DFT results

RPBE on r2SCAN+rVV10 geometries predicts that one Ir atom on free-standing pristine monolayer 1T-HfS2 (remark: not checked against measurements; may not be converged) has a barrier to pass through the sheet from where it lands of 1.96 eV. RPBE on r2SCAN+rVV10 geometries gives free-standing defect-free graphene with one Cu adatom, at 2% biaxial tensile strain (remark: not checked against measurements) a barrier to pass through the sheet from where it lands of 8.27 eV. HSE06+rVV10 on r2SCAN+rVV10 geometries predicts that one Pd atom on free-standing monolayer 1H-MoS2 with two neighbouring empty S columns (remark: not checked against measurements) has a barrier to pass through the sheet from where it lands of 2.51 eV. HSE06+rVV10 on r2SCAN+rVV10 geometries predicts that Fe adatom on a free-standing 1T-ZrS2 monolayer containing a single top-layer S vacancy (remark: not checked against measurements) has a barrier to pass through the sheet from where it lands (from above) of 1.62 eV and a barrier to pass through the sheet from where it lands (from below) of 1.90 eV. RPBE on r2SCAN+rVV10 geometries predicts that Na adatom on a free-standing 1T-PtS2 monolayer with a nearest-neighbour S divacancy across the layer, one vacancy in the top and one in the bottom face (remark: not checked against measurements; the empty opening is metastable) has a barrier to pass through the sheet from where it lands of 2.52 eV. HSE06+rVV10 on r2SCAN+rVV10 geometries gives an isolated Cd atom on unsupported graphene with a tetravacancy centred on one C site, its three neighbours also missing (remark: not checked against measurements; the saddle is unconfirmed) a barrier to pass through the sheet from where it lands of 1.33 eV. RPBE on r2SCAN+rVV10 geometries gives one Pd adatom on free-standing graphene with an isolated C vacancy at a biaxial tensile strain of 4% (remark: not checked against measurements; the saddle is unconfirmed; leaving the opening costs more) a barrier to pass through the sheet from where it lands of 2.02 eV. rev-vdW-DF2 on r2SCAN+rVV10 geometries predicts that single Mn atom on a freestanding 1L graphene sheet with no defects (remark: not checked against measurements; assumes that the spin changes freely) has a barrier to pass through the sheet from where it lands of 7.08 eV. rev-vdW-DF2 on r2SCAN+rVV10 geometries gives one Fe atom on free-standing pristine monolayer 1T-SnS2 (remark: not checked against measurements; assumes that the spin changes freely) a barrier to pass through the sheet from where it lands of 1.81 eV. rev-vdW-DF2 on r2SCAN+rVV10 geometries gives a single Ru atom on a free-standing 1H-MoS2 sheet one layer thick, with one S vacancy on its upper face, stretched 6% biaxially (remark: not checked against measurements; assumes that the spin changes freely; leaving the opening costs more) a barrier to pass through the sheet from where it lands (from above) of 1.33 eV and a barrier to pass through the sheet from where it lands (from below) of 1.33 eV. rev-vdW-DF2 on r2SCAN+rVV10 geometries predicts that Na adatom on a free-standing 1T-HfS2 monolayer with a nearest-neighbour S divacancy across the layer, one vacancy in the top and one in the bottom face (remark: not checked against measurements) has a barrier to pass through the sheet from where it lands of 2.24 eV and a barrier to pass through the sheet from its deepest site of 2.31 eV. r2SCAN+rVV10 gives one Ti adatom on free-standing monolayer 1T-PtSe2 with one Pt vacancy (remark: not checked against measurements; may not be converged; the atom pulls one of the sheet's from its place; from below, a trap on the path costs more to leave) a barrier to pass through the sheet from where it lands (from above) of 5.37 eV and a barrier to pass through the sheet from where it lands (from below) of 0.33 eV. RPBE on r2SCAN+rVV10 geometries gives one Co atom on free-standing pristine hexagonal bilayer SiO2 (remark: not checked against measurements) a barrier to pass through the sheet from where it lands of 0.02 eV. RPBE on r2SCAN+rVV10 geometries predicts that single W atom on suspended graphene with a hexavacancy (one C6 ring missing) whose 6 rim atoms are each saturated with one F (remark: not checked against measurements; a trap on the path costs more to leave; the highest hop lies on one face, not in the crossing; assumes that the spin changes freely) has a barrier to pass through the sheet from where it lands of 1.81 eV. r2SCAN+rVV10 predicts that Ni adatom on freestanding 1H-MoS2 (monolayer) with a triple S-column vacancy around one ring (remark: not checked against measurements; assumes that the spin changes freely; leaving the opening costs more) has a barrier to pass through the sheet from where it lands of 0.70 eV. RPBE on rev-vdW-DF2 geometries gives Ca/1H-TaS2 free-standing monolayer with one S2 double vacancy, both S atoms of a column removed (one Ca atom) (remark: not checked against measurements; a trap on the path costs more to leave) a barrier to pass through the sheet from where it lands of 3.19 eV. rev-vdW-DF2 on r2SCAN+rVV10 geometries predicts that one Rh atom on free-standing monolayer 1H-MoS2 with Nb in place of one Mo (remark: not checked against measurements; assumes that the spin changes freely) has a barrier to pass through the sheet from where it lands of 3.78 eV. r2SCAN+rVV10 predicts that Ta (single atom) / free-standing pristine 1L 1T-SnS2 (remark: not checked against measurements; may not be converged; a trap on the path costs more to leave) has a barrier to pass through the sheet from where it lands of 1.99 eV. HSE06+rVV10 on r2SCAN+rVV10 geometries gives Ti adatom on free-standing 1L 1H-WS2 with a WS6 nanopore (one W and all six S bonded to it absent) (remark: not checked against measurements; the empty opening is metastable; leaving the opening costs more) a barrier to pass through the sheet from where it lands of 0.01 eV. RPBE on r2SCAN+rVV10 geometries predicts that single Zr atom on freestanding pristine monolayer 1H-WS2 (remark: not checked against measurements; assumes that the spin changes freely) has a barrier to pass through the sheet from where it lands of 3.91 eV. rev-vdW-DF2 on r2SCAN+rVV10 geometries predicts that one Ni atom on substrate-free monolayer 1H-WS2 with a W-centred vacancy including three of its first-shell S atoms (cut from the top face) (remark: not checked against measurements; assumes that the spin changes freely; leaving the opening costs more) has a barrier to pass through the sheet from where it lands (from above) of 0.10 eV and a barrier to pass through the sheet from where it lands (from below) of 0.04 eV. RPBE on r2SCAN+rVV10 geometries gives single Y adatom on a free-standing pristine InSe monolayer (remark: not checked against measurements; a trap on the path costs more to leave) a barrier to pass through the sheet from where it lands of 1.82 eV. rev-vdW-DF2 on r2SCAN+rVV10 geometries predicts that single Mg atom on freestanding graphene with a H-terminated four-atom hole (one C and its three neighbours), one H on each of 6 rim atoms (remark: not checked against measurements; assumes that the spin changes freely) has a barrier to pass through the sheet from where it lands of 0.91 eV. rev-vdW-DF2 predicts that one Mg atom on free-standing monolayer 1H-NbS2 with two S vacancies, one in each face and as close as they can be (remark: not checked against measurements) has a barrier to pass through the sheet from where it lands of 1.95 eV. rev-vdW-DF2 on r2SCAN+rVV10 geometries predicts that single Pt adatom on a free-standing pristine GaS monolayer (remark: not checked against measurements; a trap on the path costs more to leave) has a barrier to pass through the sheet from where it lands of 0.90 eV. HSE06+rVV10 on r2SCAN+rVV10 geometries predicts that single Mo atom on freestanding monolayer 1H-WSe2 with an O_Se substitutional defect in the upper face (remark: not checked against measurements; assumes that the spin changes freely) has a barrier to pass through the sheet from where it lands (from above) of 1.05 eV and a barrier to pass through the sheet from where it lands (from below) of 0.91 eV. r2SCAN+rVV10 predicts that single Zr atom on freestanding pristine hexagonal bilayer SiO2 (remark: not checked against measurements; a trap on the path costs more to leave; assumes that the spin changes freely) has a barrier to pass through the sheet from where it lands of 0.98 eV. HSE06+rVV10 on r2SCAN+rVV10 geometries gives one Au atom on free-standing monolayer h-BN with a 21.8° tilt boundary of pentagons and heptagons, with N-N bonds (remark: not checked against measurements) a barrier to pass through the sheet from where it lands (from above) of 4.21 eV and a barrier to pass through the sheet from where it lands (from below) of 4.21 eV. r2SCAN+rVV10 predicts that Li adatom on a free-standing 1T-PtS2 monolayer containing a single top-layer S vacancy (remark: not checked against measurements) has a barrier to pass through the sheet from where it lands (from above) of 1.87 eV and a barrier to pass through the sheet from where it lands (from below) of 1.94 eV. RPBE on r2SCAN+rVV10 geometries predicts that a single Sn adatom on free-standing monolayer h-BN with a six-atom ring vacancy (remark: not checked against measurements; leaving the opening costs more) has a barrier to pass through the sheet from where it lands of 0.06 eV. HSE06+rVV10 on r2SCAN+rVV10 geometries gives one In atom on a free-standing trigonal-prismatic (1H) MoS2 monolayer missing one S atom from its upper face (remark: not checked against measurements) a barrier to pass through the sheet from where it lands (from above) of 6.42 eV and a barrier to pass through the sheet from where it lands (from below) of 5.95 eV. r2SCAN+rVV10 gives Ti adatom on a free-standing 1T-HfS2 monolayer containing a single top-layer S vacancy (remark: not checked against measurements; may not be converged) a barrier to pass through the sheet from where it lands (from above) of 2.34 eV and a barrier to pass through the sheet from where it lands (from below) of 2.75 eV.